According to HISS, Hg substituting for In in In2Si2O7 (space group C2/m) (1 in 6) has a theoretical widest gap near the Fermi level of 3.441 eV, a theoretical gap between filled and empty levels of 1.908 eV, a net spin moment of the cell of 1 μB and a largest spin moment on one atom of 0.313 μB. According to PBEsol, the (100) surface plane of SrCo2Ga2 (space group No. 129) (8.3-Å-thick slab) has a net magnetic moment of 0.18 μB per atom.